{"compound": "BeSiO3", "space_group": "No. 167", "method": "r²SCAN", "formation energy [eV per atom]": -2.75}
{"compound": "Ta4HfAs5", "space_group": "No. 160", "method": "r2SCAN+rVV10", "formation energy [eV per atom]": -0.68}
{"compound": "ThPt2Se4", "space_group": "No. 9", "method": "r2SCAN+rVV10", "formation energy [eV per atom]": -1.05}
{"compound": "HfC", "space_group": "P63/mmc", "method": "r2SCAN+rVV10", "formation energy [eV per atom]": -1.08, "observed": "HfC (cubic face-centered, Fm-3m): formation enthalpy = -55 kcal/mol, or -1.19 eV/atom"}